{"compound": "Ba2Si3", "space_group": "Cmcm", "method": "DFT-r2SCAN", "cell volume per atom [Å³/atom]": 27.5}
{"compound": "ReAgO4", "space_group": "#88", "method": "r2SCAN, of the electrons alone, at long wavelengths", "optical anisotropy Δn": 0.006, "index of refraction": 2.069}
{"compound": "Al2NiSc", "space_group": "#63", "method": "DFT-PBEsol", "shear elastic modulus [GPa]": 69, "elastic modulus (E) [GPa]": 172}
{"compound": "Nb3SeS3", "space_group": "#176", "method": "r2SCAN+rVV10", "ΔEf [eV/atom]": -1.21}
{"compound": "GaPd2Mg2(001) surface", "space_group": "#71", "method": "DFT-r2SCAN", "E_surf [J m⁻²]": 0.89}
{"compound": "Ga3AgAs2Se2", "space_group": "#115", "method": "DFT-HSE06", "magnetization M [Bohr magnetons per atom]": 0.00}
{"compound": "K2TeSe3", "space_group": "P21/c", "method": "r2SCAN+rVV10", "BTE-calculated LTC along the a axis at 300 K using r2SCAN [W m-1 K-1]": 0.37, "phonon thermal conductivity along b at 300 K from r²SCAN Boltzmann transport calculations [W m-1 K-1]": 0.83, "r2SCAN BTE lattice thermal conductivity along c at 300 K [W m-1 K-1]": 0.56, "r2SCAN BTE mean free path Λ50 at 50% thermal conductivity accumulation at 300 K [nm]": 4.4, "mean κ_lat at 300 K with no phonon–isotope scattering (r2SCAN phonon BTE) [W m-1 K-1]": 0.59, "4-phonon to total scattering rate ratio for heat-carrying modes (phonon BTE, r2SCAN, 300 K) [%]": 17.0}
{"compound": "rock-salt GaTe", "space_group": "Fm-3m", "method": "G0W0 from r2SCAN", "excited-electron lifetime at 2 eV from one-shot GW [fs]": 12.3, "hot-electron inelastic mean free path at 2 eV calculated with G0W0 [nm]": 8.6, "hot-electron inelastic mean free path at 5 eV calculated with G0W0 [nm]": 3.3, "G0W0 quasiparticle lifetime of holes 2 eV below the Fermi level [fs]": 9.9, "hole λ_inel (2 eV, G₀W₀) [nm]": 9.0}
{"compound": "HfGeTe4", "space_group": "Cmc21", "method": "r2SCAN+D4", "lattice contribution to the thermal conductivity at 300 K, maximized over direction (Boltzmann equation, r2SCAN functional) [W m-1 K-1]": 6.32}
{"compound": "Cu2SiSe3", "space_group": "#9", "method": "AMSET without the carriers' screening of phonons (r2SCAN's bands fitted to HSE06's, with spin-orbit coupling)", "relative contribution of polar optical phonons to hole scattering in the pure crystal at 600 K [%]": 90, "p-type power factor anisotropy at 600 K (AMSET, best-axis peak over worst-axis value at the same doping)": 3.4, "AMSET best-axis power factor S²σ at optimal hole doping at 600 K [μW/(cm K²)]": 46.2, "σ (p = 10¹⁹ cm⁻³, 600 K, AMSET) [S/cm]": 47, "AMSET carrier mobility at a p-type doping level of 10¹⁹ cm⁻³ and T = 600 K [cm² V⁻¹ s⁻¹]": 29}
{"compound": "RbLaSe4", "space_group": "P4/nbm", "method": "DD-RSH-CAM with spin-orbit coupling", "theoretical E_gap [eV]": 1.95}
{"compound": "GaCo5", "space_group": "#12", "method": "DFT-r2SCAN", "magnetization M [Bohr magnetons per atom]": 1.42}
{"compound": "Ca3TeO6", "space_group": "P21/c", "method": "DFT-r2SCAN", "r2SCAN-calculated ε_inf": 3.43}
{"compound": "Zn2Ni5Ge", "space_group": "#139", "method": "phonons alone in r2SCAN, at 300 K", "r2SCAN electron mean free path at 300 K, including any spin-orbit correction [nm]": 7.8, "intrinsic (phonon-limited) resistivity ρe-ph at T = 300 K (r²SCAN plus SOC correction, if any) [micro-ohm cm]": 13.39}
{"compound": "SnAlNaSe4", "space_group": "#82", "method": "DFT-HSE06", "magnetization M [Bohr magnetons per atom]": 0.00}
{"compound": "Sc2GeO5", "space_group": "#15", "method": "r2SCAN, of the electrons alone, at long wavelengths", "optical anisotropy Δn": 0.035, "index of refraction": 1.943}
{"compound": "Ru6Zr5Mg", "space_group": "#71", "method": "DFT-r2SCAN", "ρ_calc [g cm⁻³]": 8.90, "energy above the convex hull of competing phases [meV/atom]": -24, "cohesive energy of the solid [eV/atom]": 6.31, "total DOS at the Fermi energy [per eV per atom]": 0.33}
{"compound": "Rb3TeSe2", "space_group": "#189", "method": "DFT-HSE06", "theoretical E_gap [eV]": 1.29}
{"compound": "ZrCu2Te3", "space_group": "#12", "method": "r2SCAN+rVV10", "hyperbolic window width ΔE [eV]": 0.00, "C*": 2, "lightness index L*": 70, "CIELAB red–green component": 0.00, "b* color value (+ yellow, − blue)": 2.1, "integrated solar absorptance A_sol of an optically flat surface [%]": 61}
{"compound": "CoMn2B2", "space_group": "#127", "method": "Meep, on r2SCAN", "WGP ER (λ = 365 nm) [dB]": 30.1, "transmission of the wire grid at 365 nm [%]": 66}
{"compound": "SrSn3Se4", "space_group": "Cmmm", "method": "DFT-r2SCAN", "shear elastic modulus [GPa]": 28, "elastic modulus (E) [GPa]": 71}
{"compound": "ZrAg2Sr2S5", "space_group": "#12", "method": "DFT-r2SCAN", "cell volume per atom [Å³/atom]": 22.6}
{"compound": "Mn12Ge5", "space_group": "R32", "method": "r2SCAN, from the optical spectrum", "plasma frequency of the conduction electrons [eV]": 1.58}
{"compound": "CuCd2GaS4", "space_group": "I-42m", "method": "DFT-r2SCAN", "lattice contribution to the thermal conductivity at 300 K, maximized over direction (Boltzmann equation, r2SCAN functional) [W m-1 K-1]": 5.59}